Simulation summary

Crystal; Case; Method; Remark; Initial-state As 3d XPS shift produced by the defect at a single atomic site 4.0 Å from its center [eV]; Initial-state Al 2p XPS shift produced by the defect at a single atomic site 4.0 Å from its center [eV]; Initial-state Al 2p XPS shift produced by the defect at a single atomic site 4.1 Å from its center [eV]; Initial-state O 1s XPS shift produced by the defect at a single atomic site 4.1 Å from its center [eV]; Initial-state As 3d XPS shift produced by the defect at a single atomic site 4.1 Å from its center [eV]
Al2O3 film on the As-terminated In0.5Ga0.5As(001) substrate; "As dangling bond (backed by one Al, one Ga and one In) (charge -1; 0.8 Å into the In0.5Ga0.5As from the interface; nearest its centre are As at 0.0 Å, Ga at 2.5 Å and Al at 2.5 Å) in a stack"; PBEsol on HSE06 geometries; "atoms' shifts narrowly missed their lab check; one small model of the interface; the alloy is an ordered stand-in"; -0.22; -0.18; -0.18; -0.26; -0.25